Formula & Space group & Case & Functional & Result \\
\hline
Cs$_{2}$AuIF$_{8}$ & Immm & - & DFT-r2SCAN & quadrupole coupling size (I) 3895 MHz; highest NQR line (I) 1169 MHz \\
Pd$_{9}$Sb$_{2}$Te & P4/mmm & 121Sb Mössbauer parameters & DFT-r2SCAN & isomer shift against InSb (Sb) 0.67 mm/s; quadrupole coupling (Sb) 1.09 mm/s; field gradient Vzz (Sb) -2.48 ×10²¹ V/m²; field gradient's asymmetry (Sb) 0.00 \\
RbCaMnBr$_{5}$ & C2/c & - & r2SCAN+U+rVV10 & largest spin moment within a sphere 4.43 μB \\
C$_{11}$H$_{10}$ClNO$_{3}$ & P2$_{1}$ & - & r2SCAN+rVV10 & distance to the next valence band 0.00 eV \\
MoAl & Fd$\bar{3}$m & - & DFT-r2SCAN & electrons per atom (filled shells, Mo 4d) 5.5; band centre from the Fermi level (filled shells, Mo 4d) -2.38 eV; electrons per atom (filled shells, Al 3p) 2.1; band centre from the Fermi level (filled shells, Al 3p) -3.87 eV \\
Sr$_{3}$CaFe$_{4}$O$_{12}$ & Amm2 & - & r2SCAN+U & states at the Fermi level per eV per atom of its element (Sr 4d) 0.003; states at the Fermi level per eV per atom of its element (Ca 3d) 0.003; states at the Fermi level per eV per atom of its element (Fe 3d) 0.12; states at the Fermi level per eV per atom of its element (O 2p) 0.14 \\
LaSc$_{2}$Pd$_{4}$Zn & R$\bar{3}$m & - & DFT-r2SCAN & resistivity times mean free path along worst axis 25.5 ×10⁻¹⁶ Ω m² \\
Mg$_{3}$Cu$_{2}$AgIn$_{3}$ & P$\bar{6}$2m & - & DFT-r2SCAN & nearest neighbours (Mg–Cu) 2.75 Å; nearest neighbours (Mg–Ag) 2.78 Å; nearest neighbours (Cu–In) 2.92 Å \\
CsPbMn$_{2}$Cl$_{8}$ & P$\bar{3}$ & - & r2SCAN+U+rVV10 & magnetic moment 0.75 μB per atom \\
Li$_{2}$W(PO$_{4}$)$_{2}$ & P2$_{1}$/c & - & r2SCAN+U & effective density of valence states at 300 K 1.9e+20 per cm³; distance to the next valence band of its spin 0.00 eV; distance to the valence top of the other spin 1.53 eV \\
C$_{13}$H$_{11}$AgClN$_{3}$ & P$\bar{1}$ & - & r2SCAN+rVV10 & mean Bader charge (Ag) 0.46 e; mean Bader charge (C) 0.26 e; mean Bader charge (N) -1.33 e; mean Bader charge (H) 0.08 e; mean Bader charge (Cl) -0.67 e \\
CeMnO4 & I-4m2 & - & r2SCAN+U & volume 14.1 Å³ per atom \\